Simulation summary

sulfur diffusing through bulk copper
functional: RPBE
remark: the same calculation in r2SCAN missed its lab check
energy of the substitutional S above the most stable state of S there: 0.00 eV
energy of the pair of substitutional S and a vacancy on Cu sites above the most stable state of S there: 0.64 eV

grain boundary diffusion of S along the Σ5 (310)[001] symmetric tilt grain boundary in fcc Ag
functional: DFT-r2SCAN
remark: this method missed its lab check
energy of the substitutional S above the most stable state of S there: 0.00 eV
energy of the pair of substitutional S and a vacancy on Ag sites above the most stable state of S there: 0.40 eV
energy of the S interstitial or interstitialcy above the most stable state of S there: 0.15 eV

lattice diffusion of S in fcc Rh
functional: DFT-PBEsol
remark: the same calculation in r2SCAN missed its lab check
energy of the substitutional S above the most stable state of S there: 0.00 eV
energy of the pair of substitutional S and a vacancy on Rh sites above the most stable state of S there: 1.40 eV
energy of the S interstitial or interstitialcy above the most stable state of S there: 1.03 eV